First-principles data

| Compound | Symmetry | System | Method | Result |
|---|---|---|---|---|
| Sn4S6TeSe | Pm | on the lattice of W4S6TeSe | rev-vdW-DF2 | electronic density of states near the Fermi level (within about 0.4 eV) 0.396 states/eV per atom |
| Nb2WTe6 | No. 12 | - | r2SCAN+D3(BJ) | crystallographic density D_x 7.880 g/cm³; mean nearest-neighbour distance 2.723 angstrom; lattice parameter a 17.54 angstrom; b 3.634 angstrom; cell length c 8.083 angstrom; β angle of the conventional unit cell 111.7 deg |
| GdH3 | P63/mmc | +2% biaxial strain in the (0001) plane | PET-OMat-S (machine-learned potential) | energy relative to the unstrained structure 5.715 meV per atom; mean in-plane stress (negative in compression) 4.306 GPa |
| BaAuAl | No. 62 | - | rMS-RPBEl | calculated energy gap 0.00 eV |